Calculated properties

Formula	Symmetry	Case	Theory	Remark	Result
orthorhombic Bi2O2Se	Immm, no. 71	-	r²SCAN	-	theoretical band gap 1.07 eV
trigonal NaLiMgTe2	P3m1, no. 156	-	TASK	-	theoretical smallest direct gap 4.038 eV
Ba2Zn2BiSbF2	P4mm	-	r2SCAN+rVV10+SOC	-	volume 24.1 Å³/atom
cubic HfAuZn2	F-43m, no. 216	-	TM	-	density of states within about 0.2 eV of the Fermi level 0.325 states/eV per atom; mean Fermi velocity 7.180 10⁵ m/s
chalcopyrite AgAlSe2	I-42d	-2% uniaxial strain along [100]	GGA-PBEsol	-	lowest optical phonon at the zone centre (negative if imaginary) 23.31 cm⁻¹
rhombohedral RbGdIn2I6	R3, no. 146	-	r²SCAN	-	energy of formation -1.33 eV/atom
La2Ge2Se	R-3m	-	HSE12	-	theoretical band gap 0.00 eV
monoclinic BaSr5SSe3Te2	Cm, no. 8	uniaxial [100] strain of -0.8%	DD-RSH-CAM	-	theoretical band gap 3.25 eV
Ca2Cu2SbAs	Imma	-	HSE	-	energy of formation -0.81 eV/atom
LiRbNa2Se2	P4mm	-	GGA-PBEsol	-	lowest optical phonon at the zone centre (negative if imaginary) -94.20 cm⁻¹; mean electronic relative permittivity 4.354; long-wavelength refractive index (mean over directions) 2.087
orthorhombic Cd2OTe	Pnma, no. 62	-	DFT-LDA	doubtful: it includes the strain energy of another functional's geometry	energy of formation -0.66 eV/atom
TiMo2	Cmcm	-	GGA-PBEsol	-	phonon-limited resistivity at 300 K 13.1 μΩ cm
tetragonal AgCd2GaTe4	I-42m, no. 121	-	evGW0@PBEsol	-	theoretical smallest direct gap 1.188 eV
cubic AlVO4	F-43m, no. 216	-	evGW0@PBEsol	-	theoretical band gap 7.45 eV
tetragonal InYSn2	P4/mmm, no. 123	-	vdW-DF	without LO-TO splitting	top optical phonon 134 cm-1
cubic NiSn2	Fm-3m, no. 225	-	DFT-LDA	-	bulk modulus 103 GPa